Calculated properties

At the HSE06+BSE level, 2H delafossite CuAlO₂ shows a median energy of the optical transitions of 4.881 eV.